DFT results

formula; space group; case; functional; remark; result; expt.
Al2CaRh2 (100) surface; P4/mbm, no. 127; 3.7 Å slab; r²SCAN+rVV10; -; N(E) within ~0.2 eV of EF 0.625 states/eV per atom; -
FeHf2Mn3; -; (10-10)-cut slab, ~12 Å thick, indexed on the ordered crystal's axes; HSE06; doubtful; work function φ 3.79 eV; -
Cd2Pb8S5SeTe4; Cm, no. 8; -; HSE06; doubtful: the cells may differ in a second way, such as a distortion that only some of them made, so their differences needn't come from the stated change; theoretical band gap 1.14 eV; -
Heusler AlCo2Ta; -; Hg replacing Al, 1 out of 8; HSE06; -; "N(E) within ~0.4 eV of EF 0.273 states/eV per atom; DOS spin polarization near EF 20.96 %; total magnetic moment per cell 15.43 Bohr magnetons; maximum site-projected spin moment 1.340 Bohr magnetons"; -
MoO4Sm; I41/amd, no. 141; -; MACE-MPA-0 (machine-learned potential); -; "elastic modulus C44 25.42 GPa; ω_max(Γ) of the simulation cell 808.5 cm-1; νH 0.410; aggregate compressional wave velocity VP 5.079 km/s; transverse sound velocity vt of the polycrystalline aggregate 1.985 km/s; θD from the mean sound velocity 267.5 K"; -
S2TeZn3 (11-20) surface; P3m1, no. 156; 5.9 Å slab; HISS; -; ionization energy 6.44 eV; -
FeCo4; R-3m; (0001) surface, 4.0 Å film; BEEF-vdW; -; magnetic moment 1.99 Bohr magnetons per atom; -
Al3BN2P2; P3m1; -; vdW-DF-cx; -; N(E) within ~0.4 eV of EF 0.068 states/eV per atom; -
NiBiF5; C2/c; Fe substituting for Ni, 1 in 4; HSE06; not the ground state; "theoretical HOMO-LUMO gap 3.069 eV; total magnetic moment per cell 10 Bohr magnetons; maximum site-projected spin moment 3.574 Bohr magnetons"; -
CrFe4Rh; F-43m, no. 216; -; PBEsol; doubtful; theoretical band gap 0.00 eV; -
CoIrTi4; P4/mmm, no. 123; -; r2SCAN; -; "a-axis lattice constant 3.034 Å; c lattice constant 9.686 Å; crystallographic density Dx 8.245 g/cm^3; average nearest-neighbor distance 2.640 Å; smallest interatomic separation 2.605 Å"; -
Pd5Sn (110) surface; C2/m, no. 12; 10.8 Å slab; PBEsol; -; work function φ 4.88 eV; -
AuGe3Sr2; Fmmm, no. 69; Ag replacing Au, 1 out of 4; r2SCAN; -; substitution energy 0.74 eV; -
NbPd5Zn; P4/mmm, no. 123; Al replacing Zn, 1 out of 4; HISS; -; N(E) within ~0.4 eV of EF 0.144 states/eV per atom; -
CuSiO3; Pmma; -; rVV10; not the ground state; theoretical HOMO-LUMO gap 0.481 eV; -
CoNi4 (110) surface; I4/m, no. 87; 3.9 Å slab; r²SCAN+rVV10; -; work function φ 4.30 eV; -
AsNi5; C2/m, no. 12; -; PBEsol; -; theoretical band gap 0.00 eV; -
Ni3Ti; P63/mmc, no. 194; -; PBEsol; -; E_form -0.50 eV per atom; Ni3Ti (hexagonal, P63/mmc): formation enthalpy = -139.3 kJ/mol (298 K)
Pb2GeBr6; P-31m; sheet, 1 layer; SG4; -; EA 4.05 eV; -
Mo3NbS3Se5; Cm, no. 8; -; LDA; doubtful: the average over energy may be far from the value at the Fermi level itself, and can even change the other way; N(E) within ~0.4 eV of EF 0.334 states/eV per atom; -
AsCaPt; P-6m2, no. 187; Sr replacing Ca, dopant: Sr, 12.5%; optB88-vdW; doubtful; N(E) within ~0.4 eV of EF 0.456 states/eV per atom; -
CSi10Sn; Pm, no. 6; neutral Si antisite on the C site, relative to the pure elements, supercell of 72 atoms; MS1; doubtful: it includes the strain energy of another functional's geometry; defect formation energy -1.73 eV; -
Ca2InBiN; P4/mmm; -; r2SCAN; -; N(E) within ~0.4 eV of EF 0.195 states/eV per atom; -
B20 AlPt; -; Cu replacing Pt, 1 out of 16; r²SCAN+SOC; -; substitution energy 1.33 eV; -